Calculated properties

We ran DFT-LDA on the Ag-Ni-Sn compound Ag5NiSn2 (space group Pmm2, orthorhombic) (+1.6% uniaxial strain along [001]) and found that its near-Fermi-level density of states (DOS, window half-width ≈ 0.2 eV) is 0.329 states/eV per atom, its strain-induced change in total energy is 1.277 meV atom⁻¹ and its applied uniaxial stress (σ > 0 for tension) is 1.353 GPa.
We ran DFT (PBE) on V2GeSn (space group P3m1) (remark: doubtful) and found that its near-Fermi-level density of states (DOS, window half-width ≈ 0.2 eV) is 0.765 states/eV per atom.
When the tin germanide SnGe (space group F-43m, cubic) is calculated with DFT (PBEsol) (remark: doubtful), the near-Fermi-level density of states (DOS, window half-width ≈ 0.2 eV) is 0.047 states/eV per atom.
We ran DFT (PBE) on rutile TaO2 (-0.5% biaxial strain in the (001) plane) and found that its near-Fermi-level density of states (DOS, window half-width ≈ 0.2 eV) is 0.417 states/eV per atom, its strain-induced change in total energy is 0.768 meV atom⁻¹ and its average in-plane stress (σ_xx + σ_yy)/2 (tensile > 0) is -2.017 GPa.
When the strontium hafnium bromide SrHfBr2 (space group P-3m1, trigonal) (on the lattice of SrHfI2) is calculated with DFT (PBE), the near-Fermi-level density of states (DOS, window half-width ≈ 0.2 eV) is 0.663 states/eV per atom and the average electron speed at the Fermi level is 3.181 10⁵ m/s.
We ran rSCAN on the niobium tungsten oxide NbWO4 (space group Cmmm, orthorhombic) (+1.6% biaxial strain in the (001) plane) (remark: doubtful: the average over energy may be far from the value at the Fermi level itself, and can even change the other way) and found that its near-Fermi-level density of states (DOS, window half-width ≈ 0.2 eV) is 0.483 states/eV per atom.
We ran DFT (PBE) on the Ta-W compound TaW3 (space group Ama2, orthorhombic) (+2.25% uniaxial strain along [001], other dimensions held) and found that its near-Fermi-level density of states (DOS, window half-width ≈ 0.2 eV) is 0.661 states/eV per atom, its strain-induced change in total energy is 9.800 meV atom⁻¹ and its applied uniaxial stress (σ > 0 for tension) is 8.327 GPa.
We ran DFT (PBEsol) on the Y-Pt-Zn compound YPtZn (space group I4mm, tetragonal) and found that its near-Fermi-level density of states (DOS, window half-width ≈ 0.2 eV) is 0.447 states/eV per atom and its average electron speed at the Fermi level is 5.205 10⁵ m/s.
We ran PW91 on WMo2 (space group I4/mmm) and found that its near-Fermi-level density of states (DOS, window half-width ≈ 0.2 eV) is 0.586 states/eV per atom.
We ran DFT (PBE) on the tin molybdenum germanide Sn2Mo3Ge5 (space group I-4m2, tetragonal) and found that its near-Fermi-level density of states (DOS, window half-width ≈ 0.2 eV) is 0.801 states/eV per atom.
We ran DFT (PBEsol) on Ga4AsSb3 (space group P3m1, trigonal) and found that its near-Fermi-level density of states (DOS, window half-width ≈ 0.2 eV) is 0.039 states/eV per atom.
We ran DFT (PBEsol) on Hf2Ag (space group I4/mmm) (+3% biaxial strain in the (001) plane) and found that its near-Fermi-level density of states (DOS, window half-width ≈ 0.2 eV) is 0.433 states/eV per atom, its average electron speed at the Fermi level is 4.220 10⁵ m/s, its strain-induced change in total energy is 13.90 meV atom⁻¹ and its average in-plane stress (σ_xx + σ_yy)/2 (tensile > 0) is 3.582 GPa.